DFT results

threefold-coordinated Si atom with one dangling bond and three O neighbours, near the interface between SiO2 and Si0.75Ge0.25(110) strained to the Si lattice, 4.3 Å into the amorphous SiO2 from interface 2, total charge 0, reaction: Si-H + H′2 → Si-H′ + HH′ by r2SCAN+rVV10 (remark: one path at one site in one model; the same calculation in HSE06 missed its lab check) → Ea,fwd 2.50 eV, reverse activation energy 2.41 eV, reaction energy ΔEr (EFS − EIS) 0.09 eV